DFT results

HSE06 on r²SCAN geometries predicts that the three-layer twin on (111) in cadmium telluride (CdTe) [F4̄3m] (both interfaces combined, period 57 Å) (remark: not checked against measurements) has a calculated band gap of the unfaulted crystal of 1.512 eV.

r2SCAN gives the extrinsic stacking fault (ESF) on (111) in aluminum nitride (AlN) [F4̄3m] (periodic images 48 Å apart) (remark: not checked against measurements) a calculated band gap of the unfaulted crystal of 3.943 eV.

HSE06 on r²SCAN geometries gives the four-layer hexagonal inclusion on (111) in gallium antimonide (GaSb) [F4̄3m] (both interfaces combined, period 57 Å) (remark: not checked against measurements) a calculated band gap of the unfaulted crystal of 0.764 eV.

r2SCAN predicts that the (0001) I3 (T2) stacking fault in indium phosphide (InP) [P6₃mc] (periodic images 55 Å apart) (remark: not checked against measurements) has a calculated band gap of the unfaulted crystal of 1.100 eV.

HSE06 on r²SCAN geometries gives the antiphase domain boundary on (110) in SiC [F4̄3m] (slid off the ideal structure parallel to the fault plane, biaxially compressed by 2% in that plane, fault repeat distance 30 Å) (remark: not checked against measurements) a calculated band gap of the unfaulted crystal of 1.980 eV.

r2SCAN predicts that the I1 stacking fault on (0001) in InN [P63mc] (under 2% tensile biaxial strain in the plane, repeated every 48 Å) (remark: not checked against measurements) has a calculated band gap of the unfaulted crystal of 0.116 eV.

TASK on r²SCAN geometries predicts that the I1 stacking fault on (0001) in BN [P6₃mc] (periodic images 48 Å apart) (remark: not checked against measurements) has a calculated band gap of the unfaulted crystal of 6.301 eV.

r2SCAN gives the laterally shifted antiphase boundary on (110) in zinc selenide (ZnSe) [F4̄3m] (rigidly shifted along the boundary plane from the ideal structure, periodicity 30 Å) (remark: not checked against measurements) a calculated band gap of the unfaulted crystal of 1.875 eV.

HSE06 on r²SCAN geometries predicts that the three-layer twin on (111) in indium antimonide (InSb) [F4̄3m] (both interfaces combined, period 57 Å) (remark: not checked against measurements; the cell has little or no gap) has a calculated band gap of the unfaulted crystal of 0.251 eV.

HSE06 on r²SCAN geometries gives the intrinsic stacking fault (ISF) on (111) in C [Fd3̄m] (ε∥ = −2% (biaxial, in-plane, tension positive), repeat distance 47 Å) (remark: not checked against measurements) a calculated band gap of the unfaulted crystal of 5.346 eV.

TASK on r²SCAN geometries gives the (111) coherent twin boundary in Si [Fd3̄m] (εxx = εyy = +2% with x and y in the plane, one per 34 Å in a periodic cell) (remark: not checked against measurements) a calculated band gap of the unfaulted crystal of 0.898 eV.

HSE06 on r²SCAN geometries predicts that the inversion domain boundary of the type IDB* on (11-20) in GaAs [P63mc] (repeated every 30 Å) (remark: not checked against measurements) has a calculated band gap of the unfaulted crystal of 1.351 eV.

TASK on r²SCAN geometries predicts that the IDB* inversion domain boundary on (101̄0) in zinc oxide (ZnO) [P6₃mc] (εzz = +3% (z ∥ plane normal), enthalpy at the corresponding fixed σzz, repeat distance 32 Å) (remark: not checked against measurements) has a calculated band gap of the unfaulted crystal of 2.187 eV.

HSE06 on r²SCAN geometries gives the intrinsic stacking fault on (111) in BP [F-43m] (repeated every 45 Å) a calculated band gap of the unfaulted crystal of 1.959 eV.

HSE06 on r²SCAN geometries predicts that the extrinsic stacking fault (ESF) on (111) in beryllium telluride (BeTe) [F4̄3m] (periodic images 52 Å apart) has a calculated band gap of the unfaulted crystal of 2.690 eV.

r2SCAN predicts that the intrinsic I2 fault on the (0001) plane in beryllium oxide (BeO) [P6₃mc] (ε⊥ = −3% (tension positive), energies as enthalpies at the resulting constant normal stress, period 51 Å) (remark: not checked against measurements) has a calculated band gap of the unfaulted crystal of 8.763 eV.